Computed values

When HfCo5 in Cmmm is calculated with PET-OMat-S (machine-learned potential), the shear modulus (Hill average) is 76.59 GPa, the Young's modulus (Hill average) is 199.4 GPa, the Poisson's ratio (Hill average) is 0.302, the longitudinal speed of sound in a polycrystal is 5.021 km/s, the transverse speed of sound in a polycrystal is 2.675 km/s and the elastic Debye temperature is 386.1 K.

When Sr2CoO3H in Immm is calculated with SevenNet-l3i5 (machine-learned potential), the shear modulus (Hill average) is 51.92 GPa, the Young's modulus (Hill average) is 131.3 GPa, the Poisson's ratio (Hill average) is 0.265, the longitudinal speed of sound in a polycrystal is 5.561 km/s, the transverse speed of sound in a polycrystal is 3.146 km/s and the elastic Debye temperature is 445.2 K.

We ran PET-OMat-S (machine-learned potential) on TiW4 in I4/m and found that its shear modulus (Hill average) is 89.89 GPa, its Young's modulus (Hill average) is 240.8 GPa, its elastic constant C11 is 366.5 GPa, its elastic constant C12 is 195.8 GPa, its elastic constant C13 is 181.5 GPa and its elastic constant C33 is 394.5 GPa.

We ran PET-OMat-S (machine-learned potential) on Au2Pb3 in P63/mmc and found that its shear modulus (Hill average) is 10.67 GPa, its Young's modulus (Hill average) is 30.04 GPa, its elastic constant C11 is 64.56 GPa, its elastic constant C12 is 46.95 GPa, its elastic constant C13 is 47.02 GPa and its elastic constant C33 is 77.19 GPa.

When TiIrCoAl in F-43m is calculated with MACE-MPA-0 (machine-learned potential), the shear modulus (Hill average) is 69.08 GPa, the Young's modulus (Hill average) is 187.0 GPa, the elastic constant C11 is 252.7 GPa, the elastic constant C12 is 192.6 GPa, the elastic constant C44 is 119.3 GPa and the Poisson's ratio (Hill average) is 0.353.

When Pt3Ag5 in Cmmm is calculated with r2SCAN meta-GGA, the shear modulus (Hill average) is 36.61 GPa, the Young's modulus (Hill average) is 101.6 GPa, the energy relative to the R-3m structure is 46.15 meV/atom, the Poisson's ratio (Hill average) is 0.388, the longitudinal speed of sound in a polycrystal is 3.754 km/s and the transverse speed of sound in a polycrystal is 1.605 km/s.

When Pt3Au5 in Cmmm is calculated with PET-MAD-S 1.6 (machine-learned potential) (remark: doubtful: it relaxed to a cell whose proportions differ from the given one's by over 8%), the shear modulus (Hill average) is 30.18 GPa, the Young's modulus (Hill average) is 84.91 GPa, the Poisson's ratio (Hill average) is 0.407, the longitudinal speed of sound in a polycrystal is 3.144 km/s, the transverse speed of sound in a polycrystal is 1.247 km/s and the elastic Debye temperature is 164.3 K.

We ran PET-MAD-S 1.6 (machine-learned potential) on Au2AgSb in P4/mmm and found that its shear modulus (Hill average) is 6.58 GPa, its Young's modulus (Hill average) is 19.30 GPa, its elastic constant C11 is 89.36 GPa, its elastic constant C12 is 88.62 GPa, its elastic constant C13 is 98.32 GPa and its elastic constant C33 is 150.4 GPa.

When ordered GaTe0.625Se0.375 in Pm (Pm-type order, 36% pairs of dissimilar atoms) is calculated with PET-OMat-S+D3(BJ) (machine-learned potential), the shear modulus (Hill average) is 16.63 GPa, the Young's modulus (Hill average) is 41.51 GPa and the Poisson's ratio (Hill average) is 0.248.

When Pb3Se4 in Pbam is calculated with MACE-MPA-0 (machine-learned potential), the shear modulus (Hill average) is 8.02 GPa, the Young's modulus (Hill average) is 20.58 GPa, the Poisson's ratio (Hill average) is 0.283, the longitudinal speed of sound in a polycrystal is 1.945 km/s, the transverse speed of sound in a polycrystal is 1.069 km/s and the elastic Debye temperature is 112.1 K.

We ran PET-OMAD-S (machine-learned potential) on Na2InBS4 in I-4 and found that its shear modulus (Hill average) is 12.67 GPa, its Young's modulus (Hill average) is 34.35 GPa, its elastic constant C11 is 86.91 GPa, its elastic constant C12 is 25.10 GPa, its elastic constant C13 is 36.25 GPa and its elastic constant C33 is 34.74 GPa.

When ordered MgS0.5Se0.5 in I-42d is calculated with r2SCAN meta-GGA, the shear modulus (Hill average) is 19.58 GPa, the Young's modulus (Hill average) is 52.57 GPa, the elastic constant C11 is 69.90 GPa, the elastic constant C12 is 48.31 GPa and the elastic constant C13 is 48.33 GPa.

We ran DFT (PBEsol) on BeMgO2 in I-42d and found that its shear modulus (Hill average) is 68.75 GPa, its Young's modulus (Hill average) is 180.2 GPa, its elastic constant C11 is 255.0 GPa, its elastic constant C12 is 119.9 GPa and its elastic constant C13 is 141.3 GPa.

When MgGaSbS in R3m is calculated with PET-OMat-S (machine-learned potential), the shear modulus (Hill average) is 21.93 GPa, the Young's modulus (Hill average) is 56.83 GPa, the elastic constant C11 is 88.69 GPa, the elastic constant C12 is 34.20 GPa, the elastic constant C13 is 23.80 GPa and the elastic constant C33 is 78.80 GPa.

When Hf5Cd3 in P4/mmm is calculated with PET-OMat-S (machine-learned potential), the shear modulus (Hill average) is 40.60 GPa, the Young's modulus (Hill average) is 104.9 GPa, the elastic constant C11 is 158.7 GPa, the elastic constant C12 is 36.09 GPa, the elastic constant C13 is 67.99 GPa and the elastic constant C33 is 101.7 GPa.

We ran PET-OMAD-S (machine-learned potential) on CdHg2S2Se in R3m and found that its shear modulus (Hill average) is 13.65 GPa, its Young's modulus (Hill average) is 37.83 GPa, its elastic constant C11 is 76.48 GPa, its elastic constant C12 is 48.99 GPa, its elastic constant C13 is 40.26 GPa and its elastic constant C33 is 84.97 GPa.

When Cd2ZnS3 in P3m1 is calculated with DFT (PBEsol), the shear modulus (Hill average) is 20.52 GPa, the Young's modulus (Hill average) is 55.73 GPa, the elastic constant C11 is 95.22 GPa, the elastic constant C12 is 48.52 GPa and the elastic constant C13 is 46.63 GPa.

We ran SevenNet-0 (machine-learned potential) on Lu2ZnSi in P4/mmm and found that its shear modulus (Hill average) is 20.35 GPa, its Young's modulus (Hill average) is 56.01 GPa, its elastic constant C11 is 101.4 GPa, its elastic constant C12 is 56.15 GPa, its elastic constant C13 is 67.36 GPa and its elastic constant C33 is 95.96 GPa.

We ran PET-OMat-S (machine-learned potential) on Sc2AuAl4Ge2 in I4/mmm and found that its shear modulus (Hill average) is 18.86 GPa, its Young's modulus (Hill average) is 52.53 GPa, its elastic constant C11 is 113.4 GPa, its elastic constant C12 is 45.37 GPa, its elastic constant C13 is 80.84 GPa and its elastic constant C33 is 109.2 GPa.

When CaMg2Hf9O3 in P-3m1 is calculated with MACE-MPA-0 (machine-learned potential), the shear modulus (Hill average) is 58.87 GPa, the Young's modulus (Hill average) is 150.7 GPa, the elastic constant C11 is 198.4 GPa, the elastic constant C12 is 76.59 GPa, the elastic constant C13 is 67.67 GPa and the elastic constant C33 is 207.3 GPa.

We ran DFT (PBEsol) on BaLuTe2H in P4/mmm (in the unit cell of BaLuTe2F) and found that its shear modulus (Hill average) is 25.20 GPa, its Young's modulus (Hill average) is 62.47 GPa, its elastic constant C11 is 104.9 GPa, its elastic constant C12 is 22.60 GPa and its elastic constant C13 is 9.29 GPa.

When Fe7Mn3 in P3m1 is calculated with MACE-MPA-0 (machine-learned potential), the shear modulus (Hill average) is 89.68 GPa, the Young's modulus (Hill average) is 237.0 GPa, the elastic constant C11 is 377.5 GPa, the elastic constant C12 is 193.5 GPa, the elastic constant C13 is 107.4 GPa and the elastic constant C33 is 423.0 GPa.

When Pt2Ni3AgAl6 in Amm2 is calculated with PET-OMat-S (machine-learned potential), the shear modulus (Hill average) is 42.28 GPa, the Young's modulus (Hill average) is 116.0 GPa, the Poisson's ratio (Hill average) is 0.372, the longitudinal speed of sound in a polycrystal is 4.949 km/s, the transverse speed of sound in a polycrystal is 2.233 km/s and the elastic Debye temperature is 313.8 K.

We ran MACE-MPA-0 (machine-learned potential) on La4Ga2O in I4/mmm and found that its shear modulus (Hill average) is 26.12 GPa, its Young's modulus (Hill average) is 68.87 GPa, its elastic constant C11 is 109.2 GPa, its elastic constant C12 is 39.59 GPa, its elastic constant C13 is 42.96 GPa and its elastic constant C33 is 98.73 GPa.